First-principles data

[PBEsol] rhombohedral Ba₈NiPt₃ (R-3m): ΔH_f = -0.4 eV atom⁻¹
[r2SCAN] rhombohedral Cd₇Se₆Te (R3m): ΔH_f = -0.7 eV atom⁻¹
[r2SCAN+rVV10] orthorhombic CuPt₃ (Pmmm) (remark: doubtful: it includes the strain energy of another functional's geometry): ΔH_f = -0.1 eV atom⁻¹
[PET-OMAD-S (machine-learned potential)] tetragonal CdPb₂SnTe₄ (P4mm): ΔH_f = -0.3 eV atom⁻¹
[r2SCAN] CoPt7 (Fm-3m): ΔH_f = -0.1 eV atom⁻¹
[vdW-DF3-opt2] trigonal Cd₂F₆Sr (P-31m): ΔH_f = -2.8 eV atom⁻¹
[PET-MAD-S 1.6 (machine-learned potential)] tetragonal Ag₂HgS₄Sn (I-42m): ΔH_f = -0.3 eV atom⁻¹
[r2SCAN+D4] rhombohedral AlBi₃Te₆ (R3m) (remark: doubtful: it includes the strain energy of another functional's geometry): ΔH_f = -0.3 eV atom⁻¹
[PET-MAD-S 1.6 (machine-learned potential)] trigonal Ga₃LiSc₂ (P3m1): ΔH_f = -0.6 eV atom⁻¹
[PBEsol] monoclinic AgAu₂In₂Pd (C2) (remark: doubtful: the cells may differ in a second way, such as a distortion that only some of them made, so their differences needn't come from the stated change): ΔH_f = -0.2 eV atom⁻¹
[r2SCAN+D3(BJ)-ATM] monoclinic CaCuS₃Y (C2/m): ΔH_f = -1.9 eV atom⁻¹
[r2SCAN+D3(BJ)] GaTe (Fmm2): ΔH_f = -0.4 eV atom⁻¹; vs lab value: GaTe (C2/m): formation enthalpy -78 kJ/mol (298 K, calorimetry)
[vdW-DF-cx] rhombohedral Al₂InN₄Sc (R3m) (remark: doubtful: it includes the strain energy of another functional's geometry): ΔH_f = -1.3 eV atom⁻¹
[HSE06] tetragonal CTi₂ (P4₂/mnm) (remark: doubtful: it includes the strain energy of another functional's geometry): ΔH_f = -0.8 eV atom⁻¹
[BEEF-vdW] chalcopyrite CuGaTe₂ (I-42d): ΔH_f = -0.3 eV atom⁻¹; vs lab value: formation enthalpy -168.2 kJ/mol, or -0.4358 eV/atom
[PBEsol] tetragonal CCoCuLa₂ (P4/mmm): ΔH_f = -0.2 eV atom⁻¹
[HSE06] tetragonal C₂NbTa (P4mm) (remark: doubtful: it includes the strain energy of another functional's geometry): ΔH_f = -0.7 eV atom⁻¹
[PET-OMat-S (machine-learned potential)] trigonal Ir₂Ru (P-3m1): ΔH_f = 0.0 eV atom⁻¹
[MACE-MPA-0 (machine-learned potential)] Lu4Si3GeS4 (I-42m): ΔH_f = -1.3 eV atom⁻¹
[HSE06+D3(BJ)] hexagonal S₄SnW (P-6m2): ΔH_f = -0.5 eV atom⁻¹
[HSE06] hexagonal BCs₃S₃ (P6₃/m) (remark: doubtful: it includes the strain energy of another functional's geometry): ΔH_f = -1.1 eV atom⁻¹
[r2SCAN] tetragonal TeV₂ (I4/mmm): ΔH_f = 0.1 eV atom⁻¹
[LDA] rhombohedral I₂KTl (R3m): ΔH_f = -1.3 eV atom⁻¹
[MACE-MPA-0+D3(BJ) (machine-learned potential)] monoclinic Ca₆Se₅ (C2/m): ΔH_f = -1.9 eV atom⁻¹
[PBEsol] tetragonal GaNi₂Pt (I-4m2): ΔH_f = -0.4 eV atom⁻¹
[PET-OMAD-S+D3(BJ) (machine-learned potential)] monoclinic AsClI₂Zn₃ (Pm): ΔH_f = -0.6 eV atom⁻¹
[PET-OMat-S (machine-learned potential)] hexagonal AsBaLi (P-6m2): ΔH_f = -0.9 eV atom⁻¹
[vdW-DF] BaSr2MgO (P4/mmm): ΔH_f = -1.3 eV atom⁻¹
[MS-B86bl] hexagonal AlNTaTi (P-6m2): ΔH_f = -0.9 eV atom⁻¹
[LDA] trigonal C₆NbSi₅ (P3m1): ΔH_f = -0.1 eV atom⁻¹
[N12] monoclinic AlAsGa₃N₃ (Cm): ΔH_f = -0.3 eV atom⁻¹
[HSE06] hexagonal Bi₂PtZr₆ (P-62m): ΔH_f = -0.7 eV atom⁻¹